| Crystal | Symmetry | Method | Result |
|---|---|---|---|
| Ti2Mn2Ir2GaGe | P-4m2, tetragonal | r2SCAN | average QTAIM atomic volume of Ti 9.6 Å3; average QTAIM atomic volume of Mn 12.0 Å3; average QTAIM atomic volume of Ir 21.8 Å3; average QTAIM atomic volume of Ga 13.3 Å3; average QTAIM atomic volume of Ge 15.1 Å3 |
| Mg2AgIn8 | P4/mmm, tetragonal | r2SCAN | average QTAIM atomic volume of Mg 8.6 Å3; average QTAIM atomic volume of Ag 22.3 Å3; average QTAIM atomic volume of In 28.6 Å3 |
| La2MgAu3Ga4 | P-4m2, tetragonal | r2SCAN | average QTAIM atomic volume of La 22.9 Å3; average QTAIM atomic volume of Mg 6.8 Å3; average QTAIM atomic volume of Au 27.2 Å3; average QTAIM atomic volume of Ga 19.2 Å3 |
| RhPt2Zn8 | Immm, orthorhombic | r2SCAN | average QTAIM atomic volume of Rh 17.8 Å3; average QTAIM atomic volume of Pt 20.7 Å3; average QTAIM atomic volume of Zn 12.4 Å3 |
| AgSbSiO5 | Pnna, orthorhombic | r2SCAN | average QTAIM atomic volume of Ag 23.4 Å3; average QTAIM atomic volume of Sb 8.5 Å3; average QTAIM atomic volume of Si 2.8 Å3; average QTAIM atomic volume of O 14.6 Å3 |
| ThRuSi3 | I4mm | r2SCAN | average QTAIM atomic volume of Th 21.1 Å3; average QTAIM atomic volume of Ru 20.4 Å3; average QTAIM atomic volume of Si 15.6 Å3 |
| C8H22CeCl3O3 | P-1, triclinic | r2SCAN+rVV10 | average QTAIM atomic volume of Ce 18.5 Å3; average QTAIM atomic volume of H 6.3 Å3; average QTAIM atomic volume of C 8.8 Å3; average QTAIM atomic volume of O 15.2 Å3; average QTAIM atomic volume of Cl 30.4 Å3 |
| U3ZrC4 | P2/c | r2SCAN | average QTAIM atomic volume of U 17.5 Å3; average QTAIM atomic volume of Zr 12.4 Å3; average QTAIM atomic volume of C 13.6 Å3 |